First-principles data

gas-phase reaction IrH(PF3)4 + NH3 → Ir(NH2)(PF3)4 + H2
functional: ωB97M(2)//PBE0-D3(BJ)
remark: not checked against measurements; a lower saddle may have been missed; the barrier from the reactants' complex may be much higher
ΔH‡ (298 K), one step, relative to separated reactants: 336.6 kJ/mol